Calculated properties

1. orthorhombic PtNiSi2 [#31], +1.5% [010] uniaxial strain: GGA-PBE density of states within about 0.2 eV of the Fermi energy 0.275 states/eV per atom
2. K5AuCS [R3m]: SevenNet-0 (machine-learned potential) C11 18.33 GPa, C12 8.94 GPa, C13 0.07 GPa, C33 0.80 GPa, C44 0.01 GPa
3. tetragonal FeCo2Ni [#123]: GGA-PBEsol unscreened plasma frequency along c 6.338 eV, mean ρ_0 × λ over crystal directions 6.635 10⁻¹⁶ Ω m², basal-plane ρλ 6.792 10⁻¹⁶ Ω m², product of resistivity and electron mean free path along the c direction 6.341 10⁻¹⁶ Ω m²
4. trigonal Mg6S5Se [#156]: PBE+D3(BJ) theoretical E_g 2.8 eV
5. stannite-type Cu2ZnGeS4: PET-OMat-S (machine-learned potential) volume 19 Å³ per atom
6. monoclinic MgHgZnTe3 [#8]: HSE03 (remark: doubtful: it includes the strain energy of another functional's geometry) energy relative to the P3m1 ordering with 33% unlike pairs 1.305 meV atom⁻¹
7. tetragonal Cs2SbCl6 [#141], under biaxial strain of -1.5% in the (100) plane: GGA-PBEsol volume 30 Å³ per atom
8. BaSrRu2O6 [Amm2]: GGA-PBE (remark: doubtful) total DOS at the Fermi energy 0.642 states/eV per atom, spin polarization P close to the Fermi level -11.65 %, maximum local spin moment 0.254 μB